- GaAs, point defect $\mathrm{Co_{i}}$, charge +1, spin 1, about Td symmetry, nucleus: Co with 4 Ga at 2.57 Å and 6 As at 2.83 Å, part of the defect and with the most spin: hybrid DFT (HSE06) (remark: transition-metal guests' couplings missed their lab check; the orbital term is left out, and may be large) principal component of A(⁵⁹Co) with the smallest absolute value -136 MHz, ⁵⁹Co HFC principal value A$_{ii}$ of intermediate magnitude -136 MHz, largest-magnitude principal value of the ⁵⁹Co hyperfine tensor -136 MHz, core contribution to the ⁵⁹Co Fermi-contact hyperfine constant -238 MHz
- anatase TiO$_2$, point defect $\mathrm{Co_{Ti}}$, charge +1, spin 1, about Cs symmetry, nucleus: Co with 6 O at 1.77 to 1.94 Å, part of the defect and with the most spin: hybrid DFT (HSE06) (remark: transition-metal guests' couplings missed their lab check; a lower, rearranged state exists; the orbital term is left out, and may be large) principal component of A(⁵⁹Co) with the smallest absolute value 15.1 MHz, ⁵⁹Co HFC principal value A$_{ii}$ of intermediate magnitude -18.0 MHz, largest-magnitude principal value of the ⁵⁹Co hyperfine tensor -250 MHz, core contribution to the ⁵⁹Co Fermi-contact hyperfine constant -121 MHz